Relaxed structures from a DFT study of Ta on Si's site at the Si core of the basal 90° Shockley partial in SiC (P63mc)

They can include metastable forms and reference structures, such as a clean host or a free molecule. Learned potentials proposed many of the starting structures, and made any amorphous part.

The defect in the dipole's cell (C448Si447Ta, net moment 1 μB), relaxed in r2SCAN:
896
Lattice="19.5304 -20.1947 -1.4829 17.7455 20.1947 1.5496 0 0 12.3107" pbc="T T T"
C 7.011 -2.979 -0.084
Si 5.333 -2.253 -0.1
C 19.102 -17.97 -0.019
Si 20.902 -17.346 -0.025
C 20.984 -15.452 -0.004
C 15.687 -15.423 0.002
Si 17.463 -14.801 0.003
Si 22.777 -14.827 0
C 17.499 -12.908 0.019
C 22.814 -12.922 0.023
Si 15.737 -12.274 0.022
Si 21.042 -12.287 0.023
Si 26.389 -12.315 0.044
C 10.429 -10.414 0.027
C 15.736 -10.395 0.036
C 21.051 -10.392 0.039
C 26.399 -10.398 0.049
Si 13.963 -9.777 0.036
Si 19.272 -9.76 0.041
Si 24.618 -9.749 0.045
C 8.647 -7.951 0.005
Si 10.42 -7.356 0.038
C 31.809 -5.313 0.039
Si 6.934 -4.852 -0.032
Si 28.174 -4.581 0.038
C 33.726 -2.806 0.012
C 28.161 -2.608 0.014
Si 31.952 -2.148 0.007
C 13.94 -7.899 0.052
C 19.249 -7.864 0.057
C 24.614 -7.833 0.056
C 29.972 -7.825 0.052
Si 15.696 -7.257 0.059
Si 21.021 -7.231 0.059
Si 26.397 -7.181 0.057
C 10.412 -5.507 0.061
C 15.644 -5.374 0.08
C 20.966 -5.34 0.074
C 26.38 -5.261 0.064
Si 12.138 -4.818 0.082
Si 17.392 -4.727 0.081
Si 22.736 -4.694 0.076
C 12.083 -2.933 0.128
C 17.276 -2.835 0.1
C 22.619 -2.801 0.094
Si 15.481 -2.218 0.115
Si 20.791 -2.186 0.095
Si 26.199 -2.089 0.076
C 15.254 -0.333 0.141
C 20.568 -0.303 0.109
C 25.781 -0.272 0.133
Si 18.766 0.322 0.109
Si 24.036 0.358 0.129
Si 10.32 -2.407 0.155
Si 13.427 0.279 0.191
C 9.896 -0.574 0.451
C 8.309 -0.558 1.101
Si 7.89 -2.391 1.442
C 2.931 -0.318 1.421
Si 4.76 0.293 1.37
C 4.938 2.183 1.434
Si 6.778 2.768 1.44
Si 18.246 -17.332 1.523
C 23.657 -15.472 1.534
C 18.329 -15.441 1.538
Si 14.839 -14.771 1.547
Si 20.111 -14.812 1.539
Si 7.766 -7.35 1.538
C 7.779 -5.494 1.521
C 4.437 -2.875 1.451
Si 2.713 -2.214 1.457
Si 34.667 -2.185 1.544
Si 29.173 -2.065 1.543
C 34.879 -0.291 1.519
C 29.452 -0.158 1.457
Si 36.683 0.333 1.519
Si 31.348 0.415 1.507
C 31.572 2.287 1.535
Si 33.358 2.884 1.538
Si 28.208 3.055 1.548
C 6.82 4.676 1.494
Si 10.429 10.438 1.543
C 15.8 12.31 1.534
C 21.099 12.283 1.535
Si 17.584 12.932 1.53
Si 22.871 12.887 1.535
Si 12.24 12.976 1.533
C 17.644 14.825 1.512
C 22.908 14.764 1.513
Si 14.095 15.488 1.513
Si 19.435 15.452 1.505
C 19.554 17.349 1.476
Si 17.81 17.995 1.482
C 14.859 -12.891 1.559
C 20.151 -12.913 1.558
C 25.488 -12.946 1.576
Si 13.094 -12.267 1.562
Si 18.384 -12.282 1.561
Si 23.712 -12.296 1.567
C 13.088 -10.403 1.572
C 18.388 -10.394 1.576
C 23.725 -10.391 1.581
Si 11.313 -9.804 1.569
Si 16.613 -9.763 1.578
Si 21.942 -9.755 1.581
Si 27.291 -9.748 1.591
C 11.301 -7.944 1.577
C 16.587 -7.874 1.595
C 21.926 -7.852 1.595
C 27.295 -7.82 1.595
Si 13.053 -7.296 1.592
Si 18.351 -7.242 1.598
Si 23.705 -7.211 1.598
Si 29.078 -7.172 1.59
C 13.018 -5.423 1.617
C 18.294 -5.355 1.616
C 23.663 -5.314 1.611
C 29.088 -5.236 1.581
Si 9.542 -4.917 1.601
Si 14.752 -4.751 1.624
Si 20.053 -4.714 1.617
Si 25.443 -4.65 1.612
Si 30.916 -4.655 1.573
C 19.933 -2.821 1.633
C 25.35 -2.756 1.632
C 30.982 -2.741 1.555
Si 18.125 -2.201 1.64
Si 23.487 -2.156 1.634
Si 21.418 0.336 1.647
C 10.509 2.085 1.646
C 15.937 2.202 1.64
C 21.25 2.229 1.623
C 26.434 2.473 1.593
Si 12.304 2.769 1.643
Si 17.701 2.837 1.626
Si 22.988 2.875 1.617
C 12.237 4.672 1.6
C 17.614 4.726 1.601
C 22.922 4.761 1.595
C 28.188 4.887 1.56
Si 8.627 5.287 1.56
Si 14.02 5.331 1.597
Si 19.379 5.365 1.595
Si 24.664 5.431 1.587
Si 29.959 5.462 1.558
C 8.636 7.219 1.554
C 13.991 7.24 1.575
C 19.339 7.258 1.576
C 24.643 7.301 1.575
C 29.957 7.327 1.569
Si 12.204 7.864 1.567
Si 17.558 7.879 1.573
Si 22.868 7.894 1.574
Si 28.18 7.925 1.57
C 12.206 9.778 1.55
C 17.55 9.771 1.555
C 22.856 9.767 1.56
Si 15.776 10.407 1.551
Si 21.088 10.397 1.554
Si 26.397 10.381 1.566
C 9.557 -3.087 1.665
C 14.65 -2.859 1.652
Si 12.867 -2.26 1.676
C 17.918 -0.316 1.652
C 23.214 -0.28 1.663
Si 16.105 0.309 1.671
Ta 27.036 0.563 1.67
C 12.576 -0.377 1.758
Si 10.705 0.186 1.889
Si 7.492 0.207 2.749
C 5.62 -0.36 2.88
Si 6.934 -4.852 3.046
C 7.011 -2.979 2.994
Si 5.333 -2.253 2.977
C 32.229 -0.257 3.026
Si 2.074 0.321 2.969
Si 34.036 0.35 3.049
C 7.685 2.105 2.969
C 2.241 2.213 2.991
Si 4.056 2.826 2.982
Si 5.931 5.332 3.035
C 20.289 14.807 3.048
Si 22.07 15.422 3.043
Si 16.778 15.465 3.047
C 16.893 17.364 3.026
C 19.105 -17.969 3.058
Si 20.903 -17.345 3.052
C 20.985 -15.451 3.074
C 15.694 -15.421 3.082
Si 17.467 -14.799 3.082
Si 22.777 -14.827 3.077
C 17.501 -12.906 3.097
C 22.815 -12.922 3.101
Si 15.738 -12.273 3.101
Si 21.042 -12.286 3.101
Si 26.389 -12.315 3.122
C 10.429 -10.413 3.105
C 15.736 -10.395 3.114
C 21.052 -10.391 3.117
C 26.399 -10.398 3.127
Si 13.963 -9.776 3.115
Si 19.272 -9.759 3.119
Si 24.619 -9.749 3.123
C 8.647 -7.95 3.083
C 13.941 -7.899 3.13
C 19.249 -7.863 3.134
C 24.615 -7.832 3.134
C 29.973 -7.826 3.129
Si 10.42 -7.356 3.116
Si 15.696 -7.257 3.137
Si 21.022 -7.231 3.137
Si 26.399 -7.179 3.136
C 10.412 -5.507 3.139
C 26.384 -5.259 3.145
C 31.812 -5.316 3.11
Si 28.179 -4.581 3.125
C 33.734 -2.809 3.087
C 28.174 -2.605 3.113
Si 31.965 -2.149 3.083
C 34.205 2.241 3.072
C 29.019 2.406 3.099
Si 9.545 2.692 3.138
Si 30.782 2.957 3.087
C 9.528 4.626 3.117
C 14.935 4.71 3.141
C 20.276 4.737 3.137
C 25.549 4.833 3.13
C 30.817 4.825 3.097
Si 11.32 5.296 3.13
Si 16.709 5.353 3.135
Si 22.031 5.38 3.132
Si 27.3 5.473 3.11
C 11.31 7.22 3.108
C 16.671 7.252 3.115
C 21.996 7.267 3.115
C 27.296 7.331 3.108
Si 9.53 7.865 3.093
Si 14.884 7.872 3.111
Si 20.219 7.883 3.112
Si 25.519 7.914 3.112
C 9.537 9.788 3.082
C 14.882 9.772 3.092
C 20.207 9.767 3.096
C 25.511 9.774 3.105
Si 13.105 10.416 3.087
Si 18.438 10.403 3.091
Si 23.737 10.386 3.097
C 13.126 12.328 3.072
C 18.457 12.299 3.072
C 23.739 12.26 3.079
Si 14.919 12.945 3.069
Si 20.234 12.918 3.07
C 14.975 14.843 3.053
C 15.643 -5.374 3.158
C 20.968 -5.34 3.152
Si 12.138 -4.818 3.16
Si 17.391 -4.727 3.159
Si 22.738 -4.693 3.154
C 12.083 -2.933 3.206
C 17.275 -2.835 3.178
C 22.622 -2.8 3.172
Si 10.32 -2.407 3.232
Si 15.48 -2.218 3.192
Si 20.794 -2.187 3.172
Si 26.222 -2.081 3.175
C 15.253 -0.334 3.219
C 20.577 -0.304 3.185
Si 18.771 0.322 3.186
Si 24.084 0.364 3.185
Si 28.952 0.532 3.185
C 13.244 2.171 3.193
C 18.606 2.215 3.167
C 23.874 2.259 3.156
Si 15.019 2.818 3.175
Si 20.358 2.85 3.158
Si 25.569 2.968 3.167
C 25.875 -0.236 3.284
Si 13.426 0.279 3.269
C 9.896 -0.574 3.529
C 8.308 -0.558 4.179
Si 4.759 0.293 4.448
C 4.437 -2.875 4.528
Si 7.89 -2.391 4.519
Si 2.713 -2.214 4.535
C 2.931 -0.318 4.499
C 4.938 2.184 4.512
Si 6.778 2.768 4.517
C 18.007 19.892 4.537
Si 18.252 -17.331 4.603
C 23.658 -15.471 4.612
C 18.332 -15.44 4.617
Si 14.836 -14.774 4.623
Si 20.113 -14.811 4.617
C 14.858 -12.892 4.636
C 20.152 -12.913 4.636
Si 13.092 -12.269 4.639
Si 18.384 -12.281 4.639
Si 23.713 -12.295 4.645
Si 11.313 -9.805 4.647
Si 7.766 -7.349 4.616
C 7.779 -5.494 4.599
C 31.016 -2.773 4.634
Si 34.672 -2.186 4.621
Si 29.231 -2.072 4.636
C 34.881 -0.29 4.595
C 29.762 -0.234 4.597
Si 36.686 0.333 4.595
Si 31.491 0.382 4.604
C 31.602 2.277 4.617
Si 33.372 2.887 4.619
Si 28.164 3.033 4.647
C 6.82 4.676 4.572
C 28.181 4.878 4.639
Si 8.627 5.287 4.637
Si 29.95 5.457 4.639
C 8.636 7.219 4.631
C 29.955 7.325 4.648
Si 12.204 7.864 4.645
Si 28.18 7.925 4.649
C 12.206 9.778 4.628
C 17.55 9.771 4.633
C 22.856 9.767 4.637
Si 10.429 10.438 4.62
Si 15.776 10.407 4.628
Si 21.088 10.397 4.631
Si 26.397 10.382 4.643
C 15.8 12.31 4.61
C 21.099 12.284 4.612
Si 17.584 12.931 4.608
Si 22.871 12.887 4.613
Si 12.241 12.974 4.608
C 17.644 14.825 4.589
C 22.908 14.764 4.59
Si 14.098 15.485 4.59
Si 19.435 15.452 4.582
C 19.554 17.349 4.553
Si 17.811 17.995 4.559
C 25.488 -12.946 4.654
C 13.088 -10.404 4.65
C 18.388 -10.393 4.654
C 23.725 -10.39 4.658
Si 16.614 -9.763 4.657
Si 21.942 -9.755 4.659
Si 27.291 -9.748 4.669
C 11.302 -7.944 4.655
C 16.587 -7.874 4.673
C 21.927 -7.851 4.673
C 27.296 -7.821 4.673
Si 13.053 -7.296 4.67
Si 18.351 -7.242 4.676
Si 23.706 -7.21 4.675
Si 29.08 -7.173 4.669
C 13.018 -5.423 4.695
C 18.294 -5.355 4.693
C 23.665 -5.312 4.689
C 29.096 -5.24 4.662
Si 9.542 -4.917 4.679
Si 14.751 -4.751 4.701
Si 20.053 -4.714 4.694
Si 30.931 -4.669 4.653
Si 25.446 -4.648 4.692
C 9.557 -3.087 4.743
C 14.65 -2.859 4.73
C 19.932 -2.822 4.709
C 25.354 -2.751 4.716
Si 18.125 -2.202 4.716
Si 23.492 -2.154 4.71
C 17.917 -0.317 4.726
C 23.242 -0.274 4.731
Si 16.105 0.309 4.747
Si 21.431 0.338 4.719
C 10.509 2.085 4.724
C 15.937 2.202 4.717
C 21.252 2.229 4.699
C 26.44 2.382 4.694
Si 12.303 2.769 4.72
Si 17.701 2.837 4.703
Si 22.991 2.872 4.695
C 12.236 4.672 4.678
C 17.614 4.726 4.678
C 22.923 4.759 4.672
Si 14.02 5.331 4.675
Si 19.379 5.365 4.672
Si 24.664 5.431 4.668
C 13.992 7.239 4.652
C 19.339 7.258 4.653
C 24.643 7.302 4.653
Si 17.558 7.879 4.651
Si 22.868 7.894 4.651
Si 12.867 -2.259 4.754
C 12.576 -0.377 4.835
Si 26.678 0.517 4.836
Si 10.705 0.186 4.967
Si 7.492 0.207 5.827
C 5.619 -0.36 5.958
Si 2.074 0.321 6.047
Si 28.849 0.538 6.007
C 7.685 2.105 6.046
C 19.108 -17.97 6.139
Si 20.904 -17.345 6.132
Si 6.934 -4.852 6.123
C 7.011 -2.979 6.072
Si 5.333 -2.253 6.055
C 32.288 -0.269 6.139
Si 34.064 0.348 6.148
C 2.242 2.213 6.069
Si 4.057 2.826 6.059
Si 5.931 5.332 6.113
C 13.126 12.329 6.15
C 18.457 12.299 6.15
Si 14.92 12.944 6.147
Si 20.234 12.918 6.147
C 14.976 14.84 6.13
C 20.289 14.807 6.126
Si 22.07 15.422 6.121
Si 16.779 15.465 6.125
C 16.897 17.363 6.103
C 20.985 -15.451 6.152
C 15.691 -15.424 6.158
Si 17.465 -14.8 6.159
Si 22.778 -14.827 6.155
C 17.5 -12.907 6.175
C 22.815 -12.922 6.179
Si 15.737 -12.275 6.178
Si 21.042 -12.286 6.178
Si 26.389 -12.315 6.2
C 10.429 -10.414 6.182
C 15.736 -10.396 6.192
C 21.052 -10.391 6.194
C 26.399 -10.398 6.204
Si 13.963 -9.777 6.192
Si 19.272 -9.759 6.196
Si 24.619 -9.748 6.201
C 8.647 -7.95 6.161
C 13.941 -7.899 6.207
C 19.249 -7.863 6.212
C 24.615 -7.832 6.212
C 29.974 -7.827 6.208
Si 10.42 -7.356 6.193
Si 15.696 -7.257 6.214
Si 21.022 -7.23 6.214
Si 26.399 -7.179 6.214
C 10.412 -5.507 6.217
C 15.643 -5.374 6.235
C 20.967 -5.339 6.229
C 26.385 -5.259 6.223
C 31.817 -5.322 6.194
Si 12.138 -4.818 6.237
Si 17.391 -4.727 6.236
Si 22.737 -4.692 6.23
Si 28.181 -4.579 6.199
C 22.619 -2.799 6.244
C 33.746 -2.817 6.168
C 28.178 -2.606 6.18
Si 20.792 -2.187 6.247
Si 31.983 -2.155 6.166
C 18.604 2.215 6.243
C 34.216 2.24 6.155
C 23.867 2.259 6.239
C 29.015 2.396 6.158
Si 9.545 2.692 6.215
Si 20.357 2.85 6.234
Si 30.773 2.945 6.16
Si 25.572 2.961 6.23
C 9.528 4.626 6.194
C 14.935 4.71 6.219
C 20.275 4.737 6.213
C 25.547 4.828 6.204
C 30.816 4.818 6.171
Si 11.32 5.296 6.207
Si 16.709 5.353 6.213
Si 22.03 5.381 6.208
Si 27.298 5.47 6.183
C 11.311 7.22 6.186
C 16.671 7.252 6.192
C 21.995 7.267 6.192
C 27.294 7.33 6.186
Si 9.531 7.865 6.171
Si 14.885 7.872 6.188
Si 20.219 7.883 6.189
Si 25.518 7.915 6.189
C 9.537 9.788 6.16
C 14.882 9.772 6.17
C 20.207 9.767 6.173
C 25.51 9.775 6.183
Si 13.105 10.416 6.164
Si 18.438 10.403 6.168
Si 23.737 10.387 6.174
C 23.738 12.26 6.157
C 12.083 -2.933 6.283
C 17.275 -2.835 6.255
Si 10.32 -2.407 6.31
Si 15.48 -2.218 6.27
Si 26.224 -2.068 6.255
C 15.253 -0.333 6.296
C 20.575 -0.304 6.253
Si 13.427 0.279 6.346
Si 18.769 0.322 6.259
Si 24.056 0.366 6.291
C 13.244 2.171 6.271
Si 15.019 2.818 6.252
C 25.853 -0.214 6.363
C 9.896 -0.574 6.606
C 8.309 -0.558 7.256
Si 4.759 0.293 7.526
C 4.437 -2.875 7.606
Si 7.89 -2.391 7.597
Si 2.713 -2.214 7.613
C 2.929 -0.318 7.578
C 29.638 -0.194 7.569
Si 31.423 0.383 7.646
C 4.938 2.184 7.59
Si 6.778 2.768 7.595
C 6.82 4.676 7.65
C 19.555 17.349 7.631
Si 17.812 17.995 7.637
C 18.007 19.892 7.617
Si 18.247 -17.332 7.68
C 23.657 -15.472 7.69
C 18.329 -15.441 7.694
Si 14.833 -14.777 7.698
Si 20.111 -14.812 7.695
C 14.857 -12.894 7.714
C 20.151 -12.913 7.714
C 25.488 -12.946 7.732
Si 13.091 -12.27 7.715
Si 18.384 -12.282 7.716
Si 23.713 -12.295 7.723
C 13.088 -10.405 7.727
C 18.388 -10.394 7.732
C 23.725 -10.39 7.736
Si 11.313 -9.805 7.724
Si 16.613 -9.764 7.734
Si 21.942 -9.755 7.736
Si 27.291 -9.749 7.746
C 11.302 -7.944 7.733
C 27.297 -7.822 7.75
Si 7.766 -7.35 7.693
Si 13.053 -7.296 7.748
Si 29.08 -7.173 7.746
C 7.779 -5.494 7.677
C 29.094 -5.238 7.738
Si 30.926 -4.662 7.729
C 31.005 -2.761 7.708
Si 34.676 -2.188 7.702
Si 29.212 -2.05 7.691
C 34.898 -0.293 7.687
Si 36.693 0.333 7.681
C 31.593 2.274 7.689
Si 33.365 2.882 7.693
Si 28.164 3.019 7.705
C 22.919 4.761 7.749
C 28.179 4.87 7.712
Si 8.627 5.287 7.715
Si 19.379 5.364 7.749
Si 24.662 5.43 7.74
Si 29.948 5.452 7.712
C 8.636 7.219 7.709
C 13.992 7.239 7.73
C 19.339 7.258 7.731
C 24.642 7.301 7.729
C 29.954 7.321 7.724
Si 12.204 7.864 7.723
Si 17.558 7.879 7.728
Si 22.868 7.894 7.728
Si 28.179 7.924 7.725
C 12.207 9.778 7.706
C 17.55 9.771 7.71
C 22.856 9.767 7.715
Si 10.43 10.437 7.699
Si 15.776 10.407 7.706
Si 21.088 10.397 7.709
Si 26.397 10.382 7.721
C 15.799 12.309 7.689
C 21.099 12.284 7.69
Si 17.584 12.931 7.685
Si 22.871 12.887 7.691
Si 12.243 12.971 7.688
C 17.644 14.824 7.667
C 22.908 14.764 7.668
Si 14.103 15.481 7.669
Si 19.435 15.452 7.66
C 16.587 -7.875 7.75
C 21.927 -7.852 7.751
Si 18.351 -7.242 7.754
Si 23.706 -7.21 7.753
C 13.018 -5.423 7.772
C 18.293 -5.355 7.771
C 23.663 -5.312 7.765
Si 9.542 -4.917 7.757
Si 14.752 -4.751 7.779
Si 20.053 -4.713 7.771
Si 25.443 -4.647 7.765
C 9.557 -3.087 7.82
C 14.651 -2.859 7.808
C 19.932 -2.821 7.785
C 25.346 -2.751 7.784
Si 12.867 -2.26 7.831
Si 18.124 -2.201 7.793
Si 23.481 -2.155 7.787
C 17.917 -0.316 7.802
C 23.2 -0.28 7.81
Si 16.105 0.309 7.823
Si 21.41 0.336 7.796
C 10.51 2.085 7.802
C 15.937 2.202 7.794
C 21.244 2.229 7.776
C 26.43 2.389 7.772
Si 12.304 2.769 7.798
Si 17.7 2.837 7.78
Si 22.983 2.876 7.771
C 12.237 4.672 7.755
C 17.614 4.726 7.755
Si 14.021 5.331 7.752
C 12.576 -0.377 7.913
Si 10.705 0.186 8.045
Si 26.614 0.536 7.957
Si 7.492 0.207 8.904
C 5.619 -0.36 9.036
C 7.011 -2.979 9.149
Si 5.333 -2.253 9.133
Si 2.074 0.321 9.129
Si 28.796 0.54 9.056
C 7.685 2.105 9.124
C 2.242 2.213 9.148
Si 4.056 2.826 9.138
C 19.101 -17.97 9.217
Si 20.901 -17.346 9.209
C 20.983 -15.452 9.23
C 15.689 -15.425 9.234
Si 17.463 -14.801 9.236
Si 22.777 -14.827 9.233
C 8.647 -7.951 9.238
Si 6.934 -4.852 9.201
C 33.738 -2.813 9.244
C 28.164 -2.6 9.249
Si 31.969 -2.153 9.238
C 32.244 -0.265 9.195
Si 34.039 0.348 9.215
C 34.208 2.239 9.23
C 29.005 2.392 9.227
Si 30.764 2.94 9.228
C 30.812 4.815 9.246
Si 5.931 5.332 9.191
Si 9.531 7.865 9.249
C 9.537 9.787 9.238
C 14.882 9.772 9.248
Si 13.105 10.415 9.243
Si 18.437 10.403 9.246
C 13.127 12.326 9.229
C 18.457 12.3 9.228
C 23.738 12.26 9.234
Si 14.92 12.943 9.226
Si 20.233 12.918 9.225
C 14.978 14.839 9.211
C 20.289 14.808 9.204
Si 22.07 15.422 9.199
Si 16.78 15.464 9.204
C 16.9 17.361 9.183
C 17.499 -12.908 9.252
C 22.814 -12.922 9.256
Si 15.737 -12.275 9.254
Si 21.042 -12.287 9.256
Si 26.389 -12.315 9.277
C 10.428 -10.414 9.26
C 15.736 -10.396 9.269
C 21.051 -10.392 9.272
C 26.399 -10.398 9.282
Si 13.963 -9.777 9.269
Si 19.272 -9.76 9.274
Si 24.619 -9.749 9.278
C 13.941 -7.899 9.285
C 19.249 -7.864 9.29
C 24.614 -7.833 9.289
C 29.973 -7.827 9.285
Si 10.42 -7.356 9.271
Si 15.696 -7.257 9.292
Si 21.021 -7.231 9.292
Si 26.399 -7.181 9.29
C 10.412 -5.507 9.294
C 15.644 -5.374 9.313
C 20.966 -5.34 9.307
C 26.382 -5.263 9.296
C 31.813 -5.319 9.27
Si 12.138 -4.818 9.315
Si 17.392 -4.726 9.314
Si 22.735 -4.693 9.308
Si 28.175 -4.577 9.272
C 17.276 -2.834 9.333
C 22.614 -2.8 9.324
Si 15.481 -2.218 9.347
Si 20.789 -2.186 9.326
Si 26.205 -2.075 9.325
C 20.565 -0.303 9.335
Si 18.764 0.322 9.339
C 13.245 2.171 9.348
C 18.602 2.215 9.322
C 23.856 2.26 9.313
Si 9.545 2.692 9.293
Si 15.019 2.818 9.33
Si 20.354 2.851 9.313
Si 25.559 2.969 9.3
C 9.528 4.626 9.272
C 14.935 4.71 9.297
C 20.274 4.738 9.292
C 25.542 4.834 9.279
Si 11.321 5.296 9.285
Si 16.71 5.353 9.291
Si 22.029 5.382 9.286
Si 27.297 5.467 9.254
C 11.311 7.22 9.264
C 16.671 7.252 9.27
C 21.995 7.268 9.27
C 27.294 7.328 9.262
Si 14.885 7.872 9.266
Si 20.219 7.883 9.267
Si 25.518 7.915 9.265
C 20.207 9.768 9.251
C 25.51 9.775 9.26
Si 23.737 10.387 9.252
C 12.083 -2.933 9.361
Si 10.32 -2.407 9.388
C 15.254 -0.333 9.373
C 25.777 -0.229 9.415
Si 13.427 0.279 9.424
Si 24.012 0.366 9.361
C 9.896 -0.574 9.684
C 8.309 -0.558 10.334
C 29.634 -0.21 10.618
Si 4.76 0.293 10.604
C 4.437 -2.876 10.684
Si 7.89 -2.391 10.675
Si 2.714 -2.214 10.691
C 2.933 -0.318 10.656
Si 31.411 0.383 10.717
C 4.939 2.183 10.668
Si 6.779 2.768 10.673
C 6.82 4.676 10.728
C 17.644 14.824 10.746
C 22.908 14.764 10.746
Si 14.1 15.483 10.746
Si 19.435 15.452 10.739
C 19.555 17.349 10.711
Si 17.811 17.995 10.717
C 18.007 19.891 10.702
Si 18.242 -17.333 10.757
C 23.657 -15.472 10.768
C 18.327 -15.442 10.772
Si 14.834 -14.775 10.775
Si 20.11 -14.813 10.772
C 14.857 -12.893 10.791
C 20.151 -12.914 10.791
C 25.488 -12.946 10.809
Si 13.092 -12.268 10.791
Si 18.383 -12.282 10.794
Si 23.712 -12.296 10.8
C 13.088 -10.404 10.804
C 18.388 -10.394 10.809
C 23.724 -10.391 10.814
Si 11.313 -9.805 10.801
Si 16.613 -9.764 10.811
Si 21.941 -9.756 10.814
Si 27.291 -9.749 10.824
C 11.301 -7.944 10.81
C 16.587 -7.875 10.828
C 21.925 -7.853 10.828
C 27.295 -7.821 10.827
Si 7.766 -7.35 10.771
Si 13.053 -7.296 10.825
Si 18.351 -7.242 10.831
Si 23.704 -7.213 10.83
Si 29.078 -7.173 10.822
C 7.779 -5.494 10.754
C 13.018 -5.423 10.85
C 18.294 -5.355 10.849
C 23.66 -5.317 10.843
C 29.091 -5.238 10.813
Si 9.542 -4.917 10.834
Si 20.053 -4.713 10.85
Si 25.439 -4.656 10.838
Si 30.923 -4.663 10.805
C 30.996 -2.763 10.784
Si 34.665 -2.185 10.78
Si 29.201 -2.063 10.761
C 34.866 -0.29 10.765
Si 36.678 0.333 10.759
C 31.585 2.273 10.763
C 26.415 2.387 10.835
Si 22.981 2.876 10.849
Si 33.36 2.882 10.768
Si 28.151 3.018 10.764
C 12.237 4.672 10.833
C 17.614 4.726 10.834
C 22.919 4.762 10.827
C 28.176 4.868 10.788
Si 8.627 5.287 10.793
Si 14.021 5.331 10.83
Si 19.379 5.365 10.828
Si 24.659 5.438 10.813
Si 29.946 5.452 10.785
C 8.636 7.219 10.787
C 13.992 7.239 10.808
C 19.339 7.258 10.809
C 24.641 7.306 10.806
C 29.953 7.321 10.801
Si 12.204 7.864 10.801
Si 17.558 7.879 10.806
Si 22.867 7.896 10.806
Si 28.179 7.923 10.802
C 12.207 9.778 10.784
C 17.55 9.771 10.788
C 22.855 9.768 10.793
Si 10.429 10.437 10.776
Si 15.776 10.407 10.784
Si 21.088 10.397 10.787
Si 26.396 10.381 10.798
C 15.8 12.309 10.768
C 21.099 12.284 10.768
Si 17.584 12.931 10.764
Si 22.871 12.887 10.768
Si 12.242 12.973 10.765
Si 14.752 -4.751 10.857
C 9.557 -3.087 10.898
C 14.651 -2.859 10.885
C 19.932 -2.821 10.865
C 25.337 -2.769 10.851
Si 12.867 -2.26 10.909
Si 18.124 -2.201 10.872
Si 23.478 -2.155 10.865
C 17.916 -0.315 10.883
C 23.189 -0.278 10.894
Si 16.105 0.309 10.903
Si 21.404 0.337 10.878
C 10.51 2.085 10.879
C 15.937 2.202 10.873
C 21.243 2.23 10.856
Si 12.304 2.769 10.875
Si 17.7 2.837 10.859
C 12.577 -0.377 10.991
Si 26.58 0.516 10.971
Si 10.705 0.186 11.122
Si 7.493 0.207 11.982
C 5.62 -0.36 12.113
Si 28.807 0.544 12.063
Si 2.073 0.321 12.203
C 7.685 2.105 12.202
C 2.241 2.212 12.225
Si 4.056 2.826 12.215
C 32.19 -0.255 12.294
Si 34.015 0.351 12.303
C 34.198 2.24 12.309
C 29.003 2.396 12.294
Si 30.767 2.947 12.3
C 9.528 4.626 12.35
C 30.81 4.818 12.323
Si 5.931 5.332 12.268
Si 27.299 5.47 12.33
C 11.31 7.22 12.341
C 16.671 7.252 12.348
C 21.996 7.268 12.348
C 27.296 7.329 12.341
Si 9.531 7.865 12.326
Si 14.884 7.872 12.344
Si 20.219 7.883 12.345
Si 25.518 7.914 12.344
C 9.537 9.788 12.315
C 14.882 9.772 12.326
C 20.207 9.768 12.329
C 25.511 9.774 12.338
Si 13.104 10.417 12.321
Si 18.438 10.403 12.324
Si 23.737 10.386 12.33
C 13.126 12.33 12.307
C 18.457 12.299 12.306
C 23.739 12.26 12.312
Si 14.919 12.945 12.304
Si 20.234 12.918 12.303
C 14.974 14.842 12.289
C 20.289 14.807 12.282
Si 22.07 15.422 12.276
Si 16.777 15.466 12.282
C 16.892 17.365 12.261
C 13.245 2.171 12.427
C 18.603 2.215 12.401
C 23.863 2.259 12.391
Si 9.545 2.692 12.371
Si 15.019 2.818 12.408
Si 20.355 2.851 12.393
Si 25.554 2.985 12.352
C 14.935 4.71 12.375
C 20.275 4.738 12.37
C 25.542 4.844 12.352
Si 11.32 5.296 12.363
Si 16.709 5.353 12.369
Si 22.03 5.382 12.365
C 18.006 19.891 13.773
